WC gives CaCdF<sub>4</sub> (No. 123) (remark: doubtful: it includes the strain energy of another functional's geometry) a CaF<sub>2</sub>–CdF<sub>2</sub> mixing energy (Fm-3m endmembers as reference) of 2.187 meV/atom.